DFT results

iron technetium oxide FeTcO$_{3}$ [Cc]
functional: r2SCAN+U+rVV10
magnetization M: 0.00 μB per atom

NiPt6Cu [Fm-3m]
functional: DFT-r2SCAN
magnetization M: 0.18 μB per atom

Cl4 Eu2 H1 [R-3m]
functional: DFT-r2SCAN
magnetization M: 2.00 μB per atom

lutetium tantalum oxide LuTaO$_{4}$ [P2$_{1}$]
functional: DFT-PBEsol
magnetization M: 0.00 μB per atom

PdO2 [P42/mnm]
functional: DFT-r2SCAN
remark: the magnetic order is undecided
magnetization M: 0.05 μB per atom

Nd2CoMnO6 [P21/c]
functional: r2SCAN+U
remark: 4f moments left out
magnetization M: 0.60 μB per atom

mercury gold sulfide Hg$_{3}$Au$_{2}$S$_{4}$ [Ccce]
functional: r2SCAN+rVV10
magnetization M: 0.00 μB per atom

Tm3Mg4Ag2 [P-62m]
functional: DFT-PBE
remark: 4f moments left out
magnetization M: 0.00 μB per atom